Computed values

[one-shot HSE06 on r2SCAN+rVV10 orbitals and geometries] free-standing (100) slab of polar orthorhombic (Pca21) HfO2 with 6 cation layers, polar axis c, 1×2 cell, bare, 1 Nb for Hf and 1 N for O per 51 Å² cell, dopants in the second cation layer (remark: the same calculation in r2SCAN+rVV10 missed its lab check; the doped film is only metastable; the doped film is only metastable with the dopants in the middle): segregation energy from the film's middle (negative if favorable) = -0.183 eV per Nb
[LDA on r2SCAN+rVV10 geometries] free-standing (001) slab of polar orthorhombic (Pca21) ZrO2 with 6 cation layers, polarization along c, 1×2 cell, OH⁻-capped positive face and H⁺-capped negative face with 2 of each per cell, 1 Nb replacing Zr and 1 N replacing O per 53 Å² cell, dopants in the outermost cation layer of the H⁺-capped face (remark: the same calculation in r2SCAN+rVV10 missed its lab check): segregation energy from the film's middle (negative if favorable) = -1.086 eV per Nb